DFT results

Fe1 La2 O6 Zn1 [R$\bar{3}$, rhombohedral], at 5 GPa
functional: r²SCAN
theoretical band-gap energy: 0.00 eV

H6 Hf1 K2 [P$\bar{6}$2m, hexagonal], under biaxial strain of +1.5% in the (0001) plane
functional: HSE
theoretical band-gap energy: 4.92 eV

Ga1 Pt8 [I4/mmm, tetragonal]
functional: LDA
theoretical band-gap energy: 0.00 eV

Be2PN3 [Cmc21]
functional: LDA
theoretical band-gap energy: 4.72 eV

Mg1 Pb2 S5 Sn2 [R$\bar{3}$m, rhombohedral], in the Pb$_{2}$CdSn$_{2}$S$_{5}$ lattice
functional: HSE
theoretical band-gap energy: 0.50 eV

Cu1 Hf1 Nb1 Ti1 [P4mm, tetragonal]
functional: r²SCAN
theoretical band-gap energy: 0.00 eV

Br1 Cs1 F2 [Pnnm, orthorhombic], at 6 GPa
functional: HSE
theoretical band-gap energy: 4.99 eV

Mg1 O1 Y3 [Pm$\bar{3}$m, cubic]
functional: HISS
theoretical band-gap energy: 0.00 eV